First-principles data

Formula	Symmetry	System	Method	Remark	Result
rhombohedral LaGaB2O6	R-3, rhombohedral	-	AM05	doubtful	hole effective mass (harmonic mean over directions) 3.220 m_e
rhombohedral GaAsO3	R3m, rhombohedral	-	LDA	-	hole effective mass (harmonic mean over directions) 1.529 m_e
monoclinic ordered GeSe0.25Te0.75	Pm, monoclinic	-	rev-vdW-DF2	-	hole effective mass (harmonic mean over directions) 0.144 m_e
triclinic FeTeCl7	P1, triclinic	under 8 GPa	rev-vdW-DF2	doubtful	hole effective mass (harmonic mean over directions) 1.811 m_e
rhombohedral Tl2O (thallium(I) oxide)	R-3m, rhombohedral	-	LDA	doubtful: the gap is so narrow that the bands may be inverted	hole effective mass (harmonic mean over directions) 0.094 m_e
monoclinic C6H3Cl3	C2/c, monoclinic	-1.6% (001) biaxial strain	PBEsol+D3(BJ)	-	hole effective mass (harmonic mean over directions) 2.101 m_e
cubic NaMoGa2F6	Fm-3m, cubic	-	MS1	doubtful	hole effective mass (harmonic mean over directions) 7.297 m_e
trigonal Ca6SO2Cl6	P-31m, trigonal	-	vdW-DF-cx	-	hole effective mass (harmonic mean over directions) 1.157 m_e
BeZn6Te7	R3	-	r²SCAN-L	-	hole effective mass (harmonic mean over directions) 0.255 m_e
BaSrLaTaO6	Cm	+1.5% uniaxial strain along [001]	HSE06	doubtful	hole effective mass (harmonic mean over directions) 2.867 m_e
CaHfO3	R-3	-	HLE17	doubtful	hole effective mass (harmonic mean over directions) 2.714 m_e
monoclinic Ba2Bi2O5	P21/c, monoclinic	-0.75% [010] uniaxial strain	r2SCAN	-	hole effective mass (harmonic mean over directions) 1.455 m_e; E_strained − E_unstrained 0.254 meV atom⁻¹; uniaxial stress σ (positive in tension) -0.579 GPa